## Hf4SiN3 (P63/mmc)
hybrid DFT (HSE06) results
calculated electronic band gap: 0.00 eV

## C3H9AlO9 (R-3)
hybrid DFT (HSE06) results
calculated electronic band gap: 7.06 eV

## CsRbPtS2 (Imm2)
hybrid DFT (HSE06) results
calculated electronic band gap: 2.38 eV

## CuPdGaO4 (Imma)
hybrid DFT (HSE06) results
calculated electronic band gap: 0.77 eV